First-principles data

- AlMoSi [Fdd2]: HSE12s+SOC theoretical band-gap energy 0.0 eV
- Ag₅Sn [R32]: AM05 theoretical band-gap energy 0.0 eV
- S₂Se₄Sn₂V [P3m1], using the TaSn₂S₂Se₄ cell parameters: HSE06 hybrid DFT theoretical band-gap energy 0.0 eV
- Al₃As₃GaP [Cm], -0.5% biaxial strain parallel to (010): HSE06 hybrid DFT theoretical band-gap energy 2.1 eV
- Ta4Pt3 [P6/mmm], on the lattice of Ta4Co3: TPSS theoretical band-gap energy 0.0 eV
- SnGe [P-6m2], +1.5% uniaxial strain along [0001]: r²SCAN+SOC theoretical band-gap energy 0.0 eV
- LuZrGe [P4/nmm], on the lattice of ScZrGe: HSE06 hybrid DFT theoretical band-gap energy 0.0 eV
- BeTe₂Zn [P4̄m2], +1.6% [110] uniaxial strain: HSE06 hybrid DFT theoretical band-gap energy 2.6 eV